Computed values

At the HSE06 level, a nearest-neighbor V_Al–N_O pair in θ-Al2O3 (charge 0, spin 1, on the Al site with 4 O at a mean 1.77 Å and the O site with 3 Al at a mean 1.83 Å, about Cs symmetry, nucleus: Al with 4 O at 1.76 to 1.84 Å and 1 N at 2.30 Å, 2.3 Å from the atom with the most spin, mean of 2 alike) (remark: the isotropic part lacks core polarization) shows an aluminum-27 A-tensor principal value closest to zero of -0.67 MHz, a principal ²⁷Al hyperfine coupling of second-largest magnitude of -5.98 MHz and a ²⁷Al principal hyperfine constant A_ii (largest in magnitude) of -6.10 MHz. According to HSE06, a nearest-neighbor V_Al–Ge_Al pair in AlN (charge +1, spin 3/2, about Cs symmetry, nucleus: Al with 4 N at 1.87 to 1.88 Å, 1.88 Å from the atom with the most spin, mean of 2 alike) (remark: the isotropic part lacks core polarization) has an aluminum-27 A-tensor principal value closest to zero of -8.57 MHz, a principal ²⁷Al hyperfine coupling of second-largest magnitude of -9.81 MHz and a ²⁷Al principal hyperfine constant A_ii (largest in magnitude) of -9.90 MHz. According to HSE06, a nearest-neighbor H_i–Al_Y pair in bixbyite Y2O3 (charge 0, spin 1/2, on the Y site with 6 O at a mean 2.28 Å, about C1 symmetry, nucleus: Al with 4 O at 1.85 to 1.89 Å, part of the defect, 4.0 Å from the atom with the most spin) (remark: this charge is never the stable one; the isotropic part lacks core polarization) has an aluminum-27 A-tensor principal value closest to zero of 0.13 MHz, a principal ²⁷Al hyperfine coupling of second-largest magnitude of -0.85 MHz and a ²⁷Al principal hyperfine constant A_ii (largest in magnitude) of -0.94 MHz. At the HSE06 level, a nearest-neighbor F_O–Al_Ge pair in hexagonal GeO2 (charge +1, spin 1/2, about C1 symmetry, nucleus: Al with 3 O at 1.68 to 1.82 Å and 1 F at 1.77 Å, part of the defect, 1.82 Å from the atom with the most spin) (remark: HSE06, which gave the structure, may spread the hole too far; the isotropic part lacks core polarization) shows an aluminum-27 A-tensor principal value closest to zero of -27.9 MHz, a principal ²⁷Al hyperfine coupling of second-largest magnitude of -30.7 MHz and a ²⁷Al principal hyperfine constant A_ii (largest in magnitude) of -31.7 MHz.